{"formula": "tetragonal BeZnO2(110) slab", "sg": "No. 122", "case": "9.0 Å film", "xc": "PBE+D3(BJ)", "calculated direct gap E_g,dir [eV]": 2.897}
{"formula": "chalcopyrite ZnSnP2(110) slab", "case": "7.9 Å film", "xc": "HSE06@PBE", "calculated direct gap E_g,dir [eV]": 1.772, "expt.": "bulk ZnSnP2 (I-42d): band gap = 1.66 eV (298 K, direct)"}
{"formula": "rhombohedral Al2AsSb", "sg": "No. 160", "xc": "PBE0@PBE", "calculated direct gap E_g,dir [eV]": 1.581}
{"formula": "zinc blende GaAs(110) slab", "sg": "No. 216", "case": "10.0 Å film", "xc": "HSE03", "calculated direct gap E_g,dir [eV]": 1.641, "expt.": "bulk GaAs (zincblende, F-43m): band gap = 1.43 eV"}
{"formula": "rhombohedral CdHgAsI(11-20) slab", "sg": "No. 160", "case": "6.7 Å film", "xc": "DFT (LDA)", "calculated direct gap E_g,dir [eV]": 1.473}
{"formula": "trigonal GaAlAs2(11-20) slab", "sg": "No. 156", "case": "8.0 Å film", "xc": "DFT (LDA)", "calculated direct gap E_g,dir [eV]": 1.712}
{"formula": "thortveitite-type Mg2As2O7", "xc": "HSE03", "calculated direct gap E_g,dir [eV]": 4.777}
{"formula": "rhombohedral Bi2SeTe2", "sg": "No. 160", "case": "2D slab, 2 layers", "xc": "hybrid DFT (HSE06)", "calculated direct gap E_g,dir [eV]": 0.919, "expt.": "Bi2SeTe2 (R-3m): band gap = 0.3 eV (n-type)"}